Calculated properties

BaYPdSe3 (P21/m) / r2SCAN+rVV10 / abs. cross section per particle volume (small sphere in water, 400–700 nm): 6.1 μm²/μm³ / abs. cross section per particle volume (small sphere in water, 700–1350 nm): 3.2 μm²/μm³
Ag2MnSnSe4 (Pmn21) / r2SCAN+rVV10 / principal EFG component Vzz at the Ag site: -4.17 ×10²¹ V/m² / asymmetry parameter of the electric field gradient at Ag: 0.40 / principal EFG component Vzz at the Mn site: 1.13 ×10²¹ V/m² / asymmetry parameter of the electric field gradient at Mn: 0.23 / magnitude of the Mn quadrupole coupling constant: 8.99 MHz / frequency of the uppermost Mn NQR line: 2.67 MHz
fergusonite LaNbO4 (C2/c) / r2SCAN / effective mass of holes at 3° to the ab-plane normal: 1.4 m_0 / hole eff. mass (3° from a): 2.5 m_0 / mh* (∥ b): 3.6 m_0
Na2CdCl4 (#55) / r2SCAN shifted to the HSE06 gap / energy at which direct absorption first reaches 1 per micrometre: 5.43 eV / computed absorption onset relative to the band gap: 0.31 eV / energy at which direct absorption first reaches 10 per micrometre: 5.97 eV / absorption coefficient at 589 nm from direct transitions: 0.00 per μm / ideal solar cell efficiency for a 0.5 μm thick absorber with direct absorption only: 0.0 %